Calculated properties

- Ac4As3Cd4O4P in I4mm, no. 107: PBEsol hole mass (harmonic mean over directions) 0.254 m_e, energy of mixing from AcCdPO and AcCdAsO in the P4/nmm structure 1.037 meV/atom
- GeO2, (001) slab, ≈10 Å thick, O → S substitution at the outermost O sites: HISS calculated smallest direct gap 1.455 eV
- AgGaTe2 in I-42d, Se substituting for Ga, 1 in 8: HSE03 calculated widest gap near the Fermi level 0.524 eV, calculated gap between filled and empty levels 0.390 eV, net spin moment of the cell 1 μB, largest spin moment on one atom 0.312 μB; vs experiment: undoped AgGaTe2 (chalcopyrite, I-42d): band gap = 1.32 eV (300 K)
- V2Te3 in R-3c, neutral V vacancy, 30-atom cell: r²SCAN mean outward shift of the defect site's first shell of neighbours -0.035 Å, largest shift of a host atom 0.094 Å
- HfPd4Pt2Sc in P-4m2, no. 115: HSE06 density of states within about 0.4 eV of the Fermi level 0.304 states/eV per atom
- (010)-oriented Ca2CoO6Te surface in P21/c, no. 14, film thickness 5.6 Å: WC calculated band gap 0.35 eV
- La2Pt3Sn in P63/mmc, no. 194, antimony dopant on a tin site, 1 out of 6: PBEsol substitution energy -0.51 eV
- Cu2O4ScY in P-3m1, no. 164, zinc dopant on a copper site, 1 out of 8: r²SCAN net spin moment of the cell 0.947 μB, largest spin moment on one atom 0.174 μB
- BiO6Sr3 in R-3, no. 148, barium dopant on a strontium site (site 2 of 2), 16.7% Ba substitution: LDA density of states within about 0.4 eV of the Fermi level 1.001 states/eV per atom
- AlNbO8ScTa in Cm, no. 8: r²SCAN (remark: doubtful) hole mass (harmonic mean over directions) 3.311 m_e
- (100)-oriented TeZr2 surface in C2/m, no. 12, film thickness 15.2 Å: r²SCAN mean distance to the nearest neighbour 2.950 Å, distance between the film's outermost nuclei 13.01 Å, shortest distance between two atoms 2.890 Å
- wurtzite-stannite Cu2GeS4Zn in Pmn21, no. 31: HISS calculated widest gap near the Fermi level 2.381 eV, calculated gap between filled and empty levels 2.381 eV; vs experiment: band gap = 2.02 eV (wurtz-stannite, 300 K, indirect, average or recommended value)
- Ca3SnSe4 in Cmmm, neutral Ca interstitial, 32-atom cell: r²SCAN largest shift of a host atom 1.267 Å
- Mg2SSe4Zn3 in Cm, no. 8: PBEsol formation energy -0.91 eV per atom
- (110)-oriented SnTe2 surface in Pa-3, no. 205, film thickness 7.9 Å: PBEsol (remark: doubtful: the cells may differ in a second way, such as a distortion that only some of them made, so their differences needn't come from the stated change) electron affinity 4.37 eV
- (110)-oriented ordered LaIn0.5Ga0.5 surface in P4/mmm, no. 123, film thickness 10.7 Å: HISS+SOC work function 2.95 eV